Simulation summary

r2SCAN+rVV10 gives a homoepitaxial Cu adatom on Cu(100) under 1.5% biaxial tensile strain (remark: this method missed its lab check on metal adatoms) an adsorption energy from the free atom (negative if bound) of -3.454 eV. RPBE predicts that a single W adatom on one layer of pseudomorphic Pd on Mo(110) (remark: the same calculation in r2SCAN+rVV10 missed its lab check on metal adatoms; the adatom is metastable, as it's lower once it enters or rearranges the surface; the added element's arrangement is assumed) has an adsorption energy from the free atom (negative if bound) of -3.557 eV. PBEsol gives a single Co adatom on Ru(0001) with Ni in a quarter of its top layer (remark: the same calculation in r2SCAN+rVV10 missed its lab check on metal adatoms; the added element's arrangement is assumed) an adsorption energy from the free atom (negative if bound) of -4.840 eV. r2SCAN+rVV10 gives a single Ti atom adsorbed on a two-monolayer pseudomorphic Ti film on Ta(110) (remark: this method missed its lab check on metal adatoms; the added element's arrangement is assumed) an adsorption energy from the free atom (negative if bound) of -4.156 eV. RPBE predicts that a single Rh adatom on the Rh_0.75W_0.25 surface alloy on Rh(111) (alloyed in the top layer only) (remark: the same calculation in r2SCAN+rVV10 missed its lab check on metal adatoms; the program warned about an electronic state; the added element's arrangement is assumed) has an adsorption energy from the free atom (negative if bound) of -4.666 eV. PBEsol gives a single Cu adatom on W(110) with Ni in a quarter of its top layer (remark: the same calculation in r2SCAN+rVV10 missed its lab check on metal adatoms; the added element's arrangement is assumed) an adsorption energy from the free atom (negative if bound) of -4.052 eV.